Calculated properties

crystal, symmetry, theory, result
MgHg2Cl6, P-1, r2SCAN+rVV10, valence band DOS mass 3.3 m_e; NV (300 K) 1.5e+20 per cm³; energy offset between the first and second valence bands 0.01 eV
BiMgO2F, P21/m, r2SCAN, valence band DOS mass 5.1 m_e; NV (300 K) 2.9e+20 per cm³; energy offset between the first and second valence bands 0.31 eV
silicon(II) sulfide, Cmc21, r2SCAN+rVV10, valence band DOS mass 1.0 m_e; NV (300 K) 2.5e+19 per cm³; energy offset between the first and second valence bands 1.95 eV
MnH2C6O4S, C2/c, r2SCAN+rVV10, valence band DOS mass 13 m_e; NV (300 K) 1.2e+21 per cm³; splitting between the top valence band and the next same-spin band 0.00 eV
VS2I2, P-1, r2SCAN+rVV10, valence band DOS mass 6.3 m_e; NV (300 K) 4e+20 per cm³; splitting between the top valence band and the next same-spin band 0.05 eV
C14H8AgN5, C2/c, r2SCAN+rVV10, valence band DOS mass 8.7 m_e; NV (300 K) 6.4e+20 per cm³; energy offset between the first and second valence bands 0.00 eV
CaThBr6, Pmma, r2SCAN+rVV10, valence band DOS mass 2.1 m_e; NV (300 K) 7.5e+19 per cm³; energy offset between the first and second valence bands 0.10 eV
NaH2PO2, C2/m, r2SCAN+rVV10, valence band DOS mass 6.4 m_e; NV (300 K) 4e+20 per cm³; energy offset between the first and second valence bands 0.13 eV
Lu(OH)2Br, P21/m, r2SCAN+rVV10, valence band DOS mass 3.8 m_e; NV (300 K) 1.9e+20 per cm³; energy offset between the first and second valence bands 0.00 eV
AgAuBr2Cl2, C2/c, r2SCAN+rVV10, valence band DOS mass 6.9 m_e; NV (300 K) 4.6e+20 per cm³; energy offset between the first and second valence bands 0.05 eV
GeN2I2, C2/m, r2SCAN+rVV10, valence band DOS mass 7.0 m_e; NV (300 K) 4.6e+20 per cm³; energy offset between the first and second valence bands 0.84 eV
ErICl2, C2/m, r2SCAN+rVV10, valence band DOS mass 11 m_e; NV (300 K) 9.7e+20 per cm³; energy offset between the first and second valence bands 0.03 eV
Li2IBr·2H2O, Pmm2, r2SCAN+rVV10, valence band DOS mass 2.0 m_e; NV (300 K) 7.2e+19 per cm³; energy offset between the first and second valence bands 0.03 eV
AuSeO4, P-1, r2SCAN+rVV10, valence band DOS mass 9.2 m_e; NV (300 K) 7.1e+20 per cm³; energy offset between the first and second valence bands 0.76 eV
Pd2Te3, Pmmn, r2SCAN+rVV10, valence band DOS mass 1.3 m_e; NV (300 K) 3.7e+19 per cm³; energy offset between the first and second valence bands 0.02 eV
GaGeBr, Cmcm, r2SCAN+rVV10, valence band DOS mass 0.60 m_e; NV (300 K) 1.2e+19 per cm³; energy offset between the first and second valence bands 1.27 eV
Pb3S2Cl2, C2/m, r2SCAN+rVV10, valence band DOS mass 0.69 m_e; NV (300 K) 1.4e+19 per cm³; energy offset between the first and second valence bands 0.42 eV
Ru3IrO8, Immm, HSE06, valence band DOS mass 0.43 m_e; NV (300 K) 7.2e+18 per cm³
AuRhCl4, C2/c, r2SCAN+rVV10, valence band DOS mass 13 m_e; NV (300 K) 1.2e+21 per cm³; energy offset between the first and second valence bands 0.00 eV
HfZrSeS5, Pm, r2SCAN+rVV10, valence band DOS mass 2.0 m_e; NV (300 K) 6.9e+19 per cm³; energy offset between the first and second valence bands 0.11 eV
Li(NH3)At, P21, r2SCAN+rVV10, valence band DOS mass 2.5 m_e; NV (300 K) 9.8e+19 per cm³; energy offset between the first and second valence bands 0.04 eV
RhBrCl2, C2/m, r2SCAN+rVV10, valence band DOS mass 1.8 m_e; NV (300 K) 5.8e+19 per cm³; energy offset between the first and second valence bands 0.30 eV
Tl2FeBr2F2, C2/m, r2SCAN+U+rVV10, valence band DOS mass 17 m_e; NV (300 K) 1.8e+21 per cm³; splitting between the top valence band and the next same-spin band 0.20 eV
Ge3TeSe2, Cmc21, r2SCAN+rVV10, valence band DOS mass 1.1 m_e; NV (300 K) 2.7e+19 per cm³; energy offset between the first and second valence bands 0.69 eV